First-principles data

Crystal	Symmetry	Functional	Average distance from Sb to its 6 nearest neighbors [angstrom]
Bi1 Li4 S8 Sb1 Sc2	P-1, #2	PBEsol	2.703